{"formula": "Si(100)-(2×1), with one OH and one H on each dimer, and every OH on the same side of the row", "case": "O atom (bonded to 2 Si of the surface) of reacted SOCl2 (split into Cl2S (with no bond to the surface) and O (on Si)), coverage 0.85 per nm²", "xc": "r²SCAN+rVV10", "remark": "the surface is metastable, as it has a lower form; other products may be lower", "O–Si(surf) bond length [angstrom]": 1.65, "height z (z = 0 at the top heavy atom of the adsorbate-free surface) [angstrom]": -0.9}
{"formula": "rutile GeO2 (P42/mnm) with Ce on 6.25% of the Ge sites (2.2×10²¹ cm⁻³)", "case": "periodic array of neutral dopants, at the undoped r2SCAN lattice, site symmetry mmm, no spin-orbit coupling", "xc": "HSE06 on r²SCAN geometries", "remark": "this method missed its lab check; another form is close in energy, and other methods may prefer it", "theoretical change in Eg with doping (host-like valence edge to host-like conduction edge) [eV]": 0.352}
{"formula": "gaseous BMe3(thf)", "case": "name: trimethyl(tetrahydrofuran)boron", "xc": "binary-encounter-Bethe (BEB) theory on G0W0 levels//ωB97X-D3(BJ)", "remark": "not checked against measurements", "total EI cross section (70 eV) [Å²]": 24.9, "total EI cross section (100 eV) [Å²]": 24.2, "total EI cross section (200 eV) [Å²]": 19.1, "total EI cross section (500 eV) [Å²]": 11.2, "total EI cross section (1000 eV) [Å²]": 6.75}
{"formula": "TaN", "sg": "P-6m2", "case": "Ge migration by the vacancy mechanism, on N's site, paired with a vacancy of N", "xc": "optB86b-vdW on r²SCAN geometries", "remark": "the same calculation in r2SCAN missed its lab check; may not be converged with the cell's size", "Q at fixed vacancy concentration [eV]": 3.80}
{"formula": "gas-phase dissociative electron attachment e⁻ + MnCp(CO)(NH3) → MnCp(NH3)⁻ (as loosely held pieces) + CO", "xc": "r²SCAN-D4//ωB97X-D3(BJ)", "remark": "not checked against measurements; a ground state's spin is unsure", "thermochemical reaction threshold ΔE(0 K) [eV]": 1.38}
{"formula": "surface reaction CO2_ads → CO_ads + O_ads on single-crystal Rh(100)", "xc": "RPBE//rev-vdW-DF2", "remark": "not checked against measurements", "reaction energy at infinite separation of the adsorbed species [eV]": -0.76}
{"formula": "step Pt(C8H12)* → Pt(cyclo-CH2CH2CHCHCH2CHCHCH)* + H* on Pt(111)", "case": "cod: 1,5-cyclooctadiene", "xc": "optB88-vdW//rev-vdW-DF2", "remark": "the same calculation in rev-vdW-DF2 missed its lab check", "activation energy (Ea) relative to the adsorbed reactant state [eV]": 1.16}
{"formula": "(10-10)-oriented β-Si3N4 with surface concentrations of 4.5 × 10¹⁴ NH2/cm² and 4.5 × 10¹⁴ NH/cm²", "case": "N atom (bonded to 2 C and Hf; one of 4 alike) of intact adsorbed Hf(NMe2)4, adsorption density 0.76 nm⁻²", "xc": "PBEsol ΔSCF on r²SCAN+rVV10 geometries", "remark": "its lab check passed, but had no case like this", "N 1s core ionization energy (relative to the vacuum level of the surface with no adsorbate, calibrated using one experimental peak) [eV]": 401.05, "XPS chemical shift of N 1s from the substrate component [eV]": -0.42}
{"formula": "reaction Ir(C2H4)2(acac)(g) + 2 N2H4(g) → Ir(s) + 3/2 C2H4(g) + 4 HCN(g) + 2 CO(g) + 13/2 H2(g)", "case": "acac: acetylacetonate", "xc": "RPBE//rev-vdW-DF2", "remark": "this method missed its lab check, putting depositions too far uphill", "ZPE-uncorrected reaction energy (electronic energies only) [eV]": 6.18, "ΔrG at 200 °C, pi = 1 bar for every gas [eV]": -3.14, "ΔrG at 300 °C, pi = 1 bar for every gas [eV]": -4.69, "ΔrG at 400 °C, pi = 1 bar for every gas [eV]": -6.26}
{"formula": "amorphous In-Zn-O with In:Zn = 1:1", "case": "In atom (bonded to 6 O; 3.97 Å from the defect) at an O vacancy holding two H (charge 0; as two H on metals; the missing O was bonded to 3 In; nearest metals In at 1.9 Å, In at 2.3 Å, In at 2.4 Å, Zn at 3.2 Å and Zn at 3.3 Å)", "xc": "r2SCAN", "remark": "not checked against measurements; a learned potential made the glass; includes a lasting rearrangement of the glass; with the core hole its sign may differ", "initial-state indium 1s core-electron binding energy minus its mean value in the film without defects [eV]": -0.10, "ΔEB(In 1s, initial state) with respect to the same site in the defect-free cell [eV]": 0.24}
{"formula": "amorphous oxide with a metal composition of In:Ga:Zn = 3:2:1", "case": "O atom (bonded to 4 In; 2.96 Å from the defect) at interstitial H (charge -1; as H on metal; nearest metals Ga at 1.6 Å, In at 2.3 Å, Zn at 2.7 Å, In at 2.8 Å and In at 3.3 Å)", "xc": "r2SCAN", "remark": "not checked against measurements; a learned potential made the glass; usually not the lowest form at this charge; without the cell's charged background, about 0.2 eV higher per unit of positive charge; with the core hole its sign may differ", "initial-state oxygen 1s core-electron binding energy minus its mean value in the film without defects [eV]": -0.20, "ΔEB(O 1s, initial state) with respect to the same site in the defect-free cell [eV]": -0.10}
{"formula": "2H-moly disulfide", "case": "(Se_S + N_S) complex, 2H polytype, at the measured lattice, charge 0, C1 symmetry, local vibrational mode: the 3rd highest of 4", "xc": "r2SCAN", "Δω_harm (¹⁴N → ¹⁵N at the defect N) [cm⁻¹]": -17.4}